crystal; space group; case; method; remark; result
K₂MnCoF₆; P4/mmm; uniaxially strained by +0.8% along [100]; GGA-PBEsol; not the ground state; "unit cell dimension c 8.262 Å; crystal density 3.689 g/cc; ⟨dNN⟩ 2.194 Å; minimum first-shell distance around Co 2.031 Å; longest Co bond length in the first coordination shell 2.053 Å; mean lateral strain ε_lat -0.260 %"
WMoS₂Se₂; Cm; -; GFN1-xTB (tight binding); -; cell volume per atom 18.1 A^3/atom
MoSeTe; P3̄m1; (0001)-plane biaxial strain: +2%; PBE+D3(BJ); -; softest optical mode frequency at q = 0 (negative if unstable) 29.45 cm⁻¹
1T-titanium ditelluride; P3̄m1; -; GGA-PBE; -; softest optical mode frequency at q = 0 (negative if unstable) 97.12 cm⁻¹
Y2Sc5GaN8; P4/mmm; +2% biaxial strain in the (001) plane, other dimensions held; GGA-PBEsol; without LO-TO splitting; highest-frequency Γ mode without LO–TO splitting 631 cm⁻¹
Ag₃In₄Sn; Pm; uniaxially strained by +2% along [001]; MACE-MPA-0 (machine-learned potential); -; cell volume per atom 23.8 A^3/atom
In₂B₂PSb₃; P3m1; -; PET-OMAD-S (machine-learned potential); -; B0 65 GPa
Sn₂GeSe₃; P3̄m1; (0001)-plane biaxial strain: -2.25%; HSE; -; theoretical bandgap energy 0.00 eV
Cd2BeS2Se; Imm2; -; GGA-PBE; -; hole effective mass (harmonic mean over directions) 0.337 m_0
NaLiB₂H₈; Amm2; -; PET-MAD-S 1.6 (machine-learned potential); -; cell volume per atom 8.8 A^3/atom
TiMo; R3̄m; -; r²SCAN; -; "crystal density 7.373 g/cc; ⟨dNN⟩ 2.683 Å; length of lattice vector a 3.034 Å; unit cell dimension c 12.19 Å; minimum distance from Mo to any other atom 2.683 Å"
Al₅B₂P₇; Imm2; +3% biaxial (001) strain at constant perpendicular cell length; PET-OMat-S+D3(BJ) (machine-learned potential); -; "elastic strain energy 21.18 meV per atom; mean biaxial stress (tension positive) 6.085 GPa"